Calculated properties

Formula  Symmetry  Functional  Density of states within about 0.4 eV of the Fermi level [states/eV per atom]
Ti7ZrSi8  Amm2, orthorhombic  LDA (VWN)  0.594